Computed values

* gas-phase reaction e + SnOF2 → SnF2 + O⁺ + 2e: PBE0-D3(BJ)//ωB97X-D3(BJ) (remark: not checked against measurements) 0 K thermochemical threshold energy 15.65 eV
* gas-phase reaction e + GeCl4(NH3) → GeCl3(NH3) + Cl⁺ + 2e: r²SCAN-D4//ωB97X-D3(BJ) (remark: not checked against measurements) 0 K thermochemical threshold energy 16.29 eV
* gas-phase DEA reaction SiH2BrI + e⁻ → SiH2Br + I⁻: B2GP-PLYP-D3(BJ)//ωB97X-D3(BJ) (remark: not checked against measurements) 0 K thermochemical threshold energy 0.19 eV
* gas-phase reaction e + NiClBr → NiCl + Br⁺ + 2e: CCSD(T)//ωB97X-D3(BJ) (remark: not checked against measurements) 0 K thermochemical threshold energy 15.02 eV